Simulation summary

tetragonal SbB5As4O20 (space group I-4), neutral O vacancy (VO) by r2SCAN -> net moment change per monovacancy (ΔM_vac) 0.00 μ_B